Simulation summary

Q: What does PBE+D3(BJ) give for Sn2ZrS6 (P-3m1) (keeping the Sn2PtS6 lattice) (remark: without LO-TO splitting)?
A: The highest zone-center phonon frequency is 363 cm-1.

Q: What does DFT (PBEsol) give for TiN?
A: The density of states within about 0.2 eV of the Fermi level is 0.401 states/eV per atom and the mean Fermi velocity is 7.368 10⁵ m/s.

Task: estimate the r2SCAN meta-GGA result for InP.
Answer: bulk modulus 67 GPa
In experiments on InP (F-43m), the bulk modulus is 71 GPa (cubic).

Q: What does DFT (PBEsol) give for ScZrPt4 (F-43m) (keeping the ScZrIr4 lattice)?
A: The density of states within about 0.2 eV of the Fermi level is 0.683 states/eV per atom.

Task: estimate the DFT (PBE) result for 4H-ZnS (P63mc) (started as P63mc (form 1)).
Answer: elastic constant C33 134.6 GPa, elastic constant C44 28.27 GPa and energy relative to the wurtzite structure -1.40 meV/atom

Q: What does LAK give for IrRh (Pmmm) (ε_[001] = -0.5%, uniaxial)?
A: The density of states within about 0.2 eV of the Fermi level is 1.068 states/eV per atom.

Q: What does DFT (PBE) give for Nb2WCrN2 (P4mm)?
A: The formation energy is -0.78 eV/atom.

Q: What does DFT (PBE) give for SiIn (F-43m)?
A: The formation energy is 0.48 eV/atom.

Q: What does MACE-MPA-0 (machine-learned potential) give for TaNbVN3 (Pm) ((100)-plane biaxial strain: -2.4%)?
A: The volume is 10.0 Å³/atom.

Q: What does MS2 give for Nb2S3Se (P3m1) (at 1.5 GPa)?
A: The density of states within about 0.2 eV of the Fermi level is 0.858 states/eV per atom.

Task: estimate the DFT-LDA result for BrF3 (Cmc21) (remark: doubtful: it relaxed to a cell whose proportions differ from the given one's by over 8%).
Answer: hole mass (harmonic mean over directions) 1.458 m_e

Task: estimate the HSE06@PBE result for Na2TaNbS6 (R3).
Answer: calculated band gap 1.98 eV

Q: What does r²SCAN+D3(BJ) give for Sb4TeSe (P-3m1) (keeping the Bi4TeSe lattice) (remark: doubtful)?
A: The density of states within about 0.4 eV of the Fermi level is 0.467 states/eV per atom.

Task: estimate the rev-vdW-DF2 result for HfTiNb2Si4 (Pm) (+1.5% biaxial strain in the (100) plane, other dimensions held).
Answer: density of states within about 0.2 eV of the Fermi level 0.517 states/eV per atom

Q: What does GW (G₀W₀@PBE) give for 2H-SiC (P63mc) ((11-20)-plane biaxial strain: +1%)?
A: The calculated band gap is 2.99 eV.
Experiment gives unstrained SiC (2H, P63mc) a band gap of 3.3 eV.

Task: estimate the PET-OMat-S (machine-learned potential) result for Cs2Ba3Sr3 (R3m) (ε_[0001] = -2%, uniaxial).
Answer: volume 66.1 Å³/atom

Task: estimate the DFT (PBE) result for NaSbS2 (R-3m).
Answer: mean electron effective mass 0.23 m_e

Q: What does revPBE+D3(BJ) give for Ag?
A: The bulk modulus is 118 GPa.
As measured, it has a bulk modulus of 103.6 GPa.

Q: What does DFT (PBEsol) give for Pd2Ni2SiGe3 (Pm) (+3% uniaxial strain along [100])?
A: The density of states within about 0.2 eV of the Fermi level is 0.356 states/eV per atom and the uniaxial stress, positive in tension is 2.484 GPa.

Task: estimate the PET-OMat-S+D3(BJ) (machine-learned potential) result for Sr2CaGa3Sn3H3 (R3) (keeping the Sr2CaGa3Ge3H3 lattice).
Answer: lowest optical phonon at the zone centre (negative if imaginary) 74.64 cm⁻¹

Task: estimate the DFT (PBE) result for InTaO4 (P-4m2).
Answer: calculated smallest direct gap 3.122 eV

Task: estimate the PBEsol+D3(BJ) result for GeO2 (I-4m2).
Answer: formation energy -1.69 eV/atom
In experiments on GeO2 (phase not stated), the formation enthalpy is -580 kJ/mol (298 K).

Q: What does DFT (PBEsol) give for La2CH2 (I-4m2)?
A: The formation energy is -0.08 eV/atom.

Task: estimate the DFT (PBE) result for InVC2 (P63mc).
Answer: formation energy 0.64 eV/atom